DFT results

formula, symmetry, system, theory, remark, result
Be-doped GaAs (10^19.4 cm⁻³) grown at 950 °C with an anion share of 0.7, -, -, VASP (PBEsol with hybrid band edges), -, log10 of the p-type carrier density in 1/cm³ 19.40; acceptor level measured from the valence-band edge 0.0202 eV; decimal logarithm of the solubility in atoms per cubic centimetre 20.56; supersaturation of the dopant -0.514 eV
"SnSe, doped with 10^17 cm⁻³ Tl, grown at 360 °C with anion share 1", -, -, our DFT code (r2SCAN), an upper limit, log10 of the compensating charge concentration in cm⁻³ 12
SiO2-STF at T = 320 K and P = 1 bar, -, "5% Cl2, balance N2", VASP (rev-vdW-DF2), -, selectivity factor 184
barium copper telluride (BaCu2Te2), Pnma, H interstitial (H(i)), the study of a defect in HSE06 (on r2SCAN+rVV10's structures), -, HSE06 donor ionization energy 1.11 eV; defect acceptor ionization energy E_A − E_V calculated with HSE06 0.20 eV; HSE06 depth of the defect's deepest level from the nearer band edge 0.20 eV